B1 CTi, (100) surface plane by RPBE → adsorption energy of O by RPBE 0.21 eV
Ni3Se8 (space group R-3), (10-11) surface plane, slab: large by RPBE → adsorption energy of O by RPBE 1.84 eV
BeGd2Si3 (space group Fmmm), (111) surface plane by RPBE → adsorption energy of O by RPBE -1.60 eV
Co3Mn (space group Fm-3m), (110) surface plane, slab: large by RPBE → adsorption energy of O by RPBE -0.433 eV, adsorption energy of OOH by RPBE 3.13 eV, adsorption energy of O less that of OOH by RPBE -3.56 eV